AlTlP2S7 [No. 5] / HSE / calculated least direct gap 3.40 eV / calculated band gap with spin-orbit coupling 3.12 eV / calculated least direct gap with spin-orbit coupling 3.33 eV
Fe2KS3 [No. 63] / r²SCAN / bulk modulus 21 GPa
TiBiSbO6 [No. 163] / r²SCAN / distance to the next valence band 1.13 eV
GaY4N3 [No. 194] / r²SCAN / nearest neighbours (Y–N) 2.38 Å / nearest neighbours (Y–Ga) 3.13 Å